DFT results

With LDA, we obtain for vacancy-ordered double perovskite Rb₂SeBr₆ (#225) (+2.4% [111] uniaxial strain, lateral dimensions fixed) (remark: doubtful) an electron effective mass m* of 0.45 m_0.
With DD-r2SCANH, we obtain for KNa2VO4 (I-42m) a calculated direct band gap of 7.682 eV.
With r²SCAN, we obtain for Cr₃Ir (#71) a near-Fermi-level density of states (DOS, window half-width ≈ 0.2 eV) of 1.020 states/eV per atom and a mean Fermi velocity ⟨vF⟩ of 3.124 10⁵ m/s.
With SCAN, we obtain for LiLuS2 (R-3m) (-4.5% biaxial strain in the (0001) plane, other dimensions held) an electron effective mass m* of 0.39 m_0.
With r²SCAN, we obtain for HgCd₃Se₂Te₂ (#156) an elastic stiffness constant C44 of 11.67 GPa, a ν_VRH of 0.361, a longitudinal wave velocity of the polycrystalline aggregate of 3.214 km s⁻¹, a shear sound speed (polycrystalline) of 1.501 km s⁻¹ and a Debye temperature from elastic constants of 158.3 K.
With r²SCAN, we obtain for ZrLiGe (#139) an average volume per atom of 17.8 Å³ per atom.
With r²SCAN, we obtain for SrCuTeO₆ (#163) (+2.4% biaxial (0001) strain at constant perpendicular cell length) a near-Fermi-level density of states (DOS, window half-width ≈ 0.4 eV) of 0.498 states/eV per atom, a strain energy of 12.77 meV atom⁻¹ and a direction-averaged in-plane stress σip (positive for tension) of 6.371 GPa.
With r2SCAN+D3(BJ), we obtain for magnesium metagermanate (#99) (remark: doubtful) a directionally averaged hole effective mass (harmonic mean) of 1.207 m_0.
With EAM (force field), we obtain for Zr₄CoNi (#97) an average volume per atom of 18.0 Å³ per atom.
Calculations on LaNiSn2 (Cmcm) with r²SCAN yield an average volume per atom of 23.6 Å³ per atom.
Calculations on AuInS₂ (#33) with MS2 yield a calculated band gap of 2.00 eV.
With PBEsol+SOC, we obtain for Sr₂UCu₂S₅ (#12) (uniaxially strained by +2% along [001]) a highest spin magnetic moment among all atomic sites of 1.617 Bohr magnetons and a maximum absolute local orbital moment of 1.927 Bohr magnetons.